According to r2SCAN+U, triclinic Cr2CuO7 (P1) (element: Li) has a theoretical band gap once filled with Li of 0.80 eV.